Computed values

[HSE06 on r2SCAN geometries] In-Ga-Zn oxide (amorphous, 1:2:1 metal atomic ratio), Ga atom (with a share of the trapped electrons; neighbours O at 1.86, 1.88 and 1.91 Å; nearest metal In at 2.76 Å; 1.31 Å from the defect) at an O vacancy with one H 3.9 Å away (charge -1; as H on metal; the missing O was bonded to 2 Ga and 1 Zn; the metals nearest to the vacant site are Ga at 1.3 Å, Ga at 2.1 Å, In at 2.1 Å, Ga at 3.3 Å and Ga at 3.4 Å) (remark: such values missed their lab check; a learned potential made the glass; metals trap two of the electrons, and in HSE06 such forms are almost never as stable as charge +1): ⁷¹Ga QCC (C_Q) = -14.2 MHz, ηQ = 0.61
[DFT (r2SCAN)] a-In-Ga-O (cation ratio In:Ga = 1:2), Ga atom (bonded to 5 O; 2.96 Å from the defect) at interstitial H (charge -1; as a hydroxyl; nearest metals Ga at 2.4 Å, Ga at 2.6 Å, In at 2.7 Å, Ga at 2.9 Å and In at 2.9 Å) (remark: such values missed their lab check; a learned potential made the glass; metals trap two of the electrons, and in HSE06 such forms are almost never as stable as charge +1; includes a lasting rearrangement of the glass): ⁷¹Ga QCC (C_Q) = 15.2 MHz, ηQ = 0.87
[r2SCAN with semicore states] a-Ga-Zn-O (cation ratio Ga:Zn = 5:1), Ga atom (bonded to 5 O at 1.84 to 2.03 Å), non-defective cell, melt-quench realization 5 (remark: such values missed their lab check; a learned potential made the glass; the sign means little, as η is near 1): ⁷¹Ga QCC (C_Q) = -15.0 MHz
[DFT (r2SCAN)] a-Ga-Zn-O (cation ratio Ga:Zn = 1:1), Ga atom (with a share of the trapped electrons; neighbours O at 1.89, 1.89 and 1.95 Å; nearest metal Ga at 2.64 Å; 1.67 Å from the defect) at an O vacancy (charge 0; the missing O was bonded to 3 Ga; nearest metals Ga at 1.6 Å, Ga at 1.7 Å, Ga at 2.4 Å, Zn at 3.0 Å and Zn at 3.4 Å) (remark: such values missed their lab check; a learned potential made the glass): ⁷¹Ga QCC (C_Q) = -16.4 MHz, ηQ = 0.56